Simulation summary

NbPt3 (P63/mmc), on the lattice of NbIr3 by r2SCAN → average DOS within approximately ±0.2 eV of the Fermi level 0.592 states/eV per atom